Simulation summary

TiPd2Sn, (110) film, about 9 Å thick, with Fe for the outermost Pd | r²SCAN (remark: doubtful) | D(E) averaged from about 0.2 eV below to about 0.2 eV above EF 0.615 states/eV per atom | spin polarization near EF -13.32 % | maximum atom-resolved spin moment 2.894 Bohr magnetons
Ag2Cu2In (R-3m) | PET-OMat-S (machine-learned potential) | mean atomic volume 16.9 Å³ per atom
TeI4 (P-1), neutral I vacancy defect (site 3 of 4), in the iodine-rich limit, using a cell of 30 atoms | HSE06+D3(BJ) (remark: doubtful: it includes the strain energy of another functional's geometry) | defect formation energy 1.79 eV
Ag2TeS2Se (Cc), neutral Ag vacancy (next to 3 S and 1 Se), 48-atom cell | GGA-PBEsol | theoretical largest gap near EF 0.838 eV | theoretical gap between the highest occupied and lowest unoccupied levels 0.000 eV
Ta5Mo (P4/mmm), neutral Ta vacancy defect (site 1 of 3), in the molybdenum-rich limit, using a cell of 24 atoms | r²SCAN | defect formation energy 3.25 eV
Ga5AlSb6 (Pm), neutral Sb vacancy defect (site 6 of 6), supercell size: 24 atoms | HSE | theoretical gap between the highest occupied and lowest unoccupied levels 0.000 eV
Y3PdAg2 (P-3m1), (11-20) surface, 7.5 Å film | r2SCAN+SOC | work function 3.27 eV
MgRuIrSn (F-43m) | GGA-PBEsol | bulk modulus 189 GPa
ordered HfSe0.5S1.5 (Pm) | PET-OMat-S+D3(BJ) (machine-learned potential) | mean atomic volume 22.6 Å³ per atom
β-BaZrF6(110) surface, film thickness 9.5 Å | BEEF-vdW | EA 2.22 eV
TiNbO4, film, in (110) orientation,, approximately 7 Å in thickness, {100}-oriented with respect to the parent tetragonal axes | GGA-PBEsol | length of lattice vector a 5.956 Å | lattice parameter b 9.435 Å | average nearest-neighbour interatomic distance 1.894 Å | vertical distance between the top and bottom atoms 6.677 Å
Mg5YAg6 (P2/m), (001) surface, 14.2 Å film | r2SCAN+D3(BJ)+SOC | D(E) averaged from about 0.2 eV below to about 0.2 eV above EF 0.389 states/eV per atom
ordered AlAs0.75Sb0.25 (Cm), substitutional S impurity at the As site (site 4 of 4), 4.17% S doping | HSE | theoretical largest gap near EF 1.623 eV | theoretical gap between the highest occupied and lowest unoccupied levels 0.000 eV
chalcopyrite AgGaS2 (I-42d), (110) surface, 12.0 Å film | r²SCAN | theoretical min. direct gap 2.049 eV [measured: bulk AgGaS2 (I-42d): band gap 2.73 eV]
LaTlI, nanosheet | BEEF-vdW | ionisation energy 4.35 eV
Zr6FeAs2 (P31m), Ga substituting for As, 1 in 6 | r²SCAN | D(E) averaged from about 0.4 eV below to about 0.4 eV above EF 0.931 states/eV per atom
Mg4PbP2As2 (P4/mmm), substitutional Si impurity at the As site (4-fold site), site fraction 1/8 | r²SCAN | energy of substitution 0.99 eV
AlBAs2 (P-4m2) | r²SCAN | length of lattice vector a 3.662 Å | cell parameter along the c axis 10.76 Å | theoretical density 4.318 g/cm3 | average nearest-neighbour interatomic distance 2.245 Å | separation of the closest pair of atoms 2.161 Å
MnFe2Ga3 (Cmmm), substitutional Ru impurity at the Fe site, site fraction 1/12 | GGA-PBEsol | energy of substitution 0.15 eV
ordered LiTiPtAl0.25Ga0.75 (I4mm) | TM (remark: doubtful: it includes the strain energy of another functional's geometry) | LiTiPtGa–LiTiPtAl mixing energy (P4/nmm endmembers as reference) 1.541 meV atom⁻¹
RhPd5(110) surface (P4/mmm), film thickness 3.9 Å | r²SCAN (remark: doubtful) | D(E) averaged from about 0.2 eV below to about 0.2 eV above EF 1.943 states/eV per atom
BaMgPtGe2 (I-4m2), (100) surface, 8.8 Å film | r2SCAN+SOC | D(E) averaged from about 0.2 eV below to about 0.2 eV above EF 0.477 states/eV per atom
TaMo (I4/mmm), Nb substituting for Ta (8-fold site), 1 in 16 | OFR2 (remark: doubtful: it includes the strain energy of another functional's geometry) | energy of substitution 0.08 eV
ordered AlP0.75As0.25(11-20) surface (P3m1), film thickness 9.7 Å | r²SCAN | EA 3.75 eV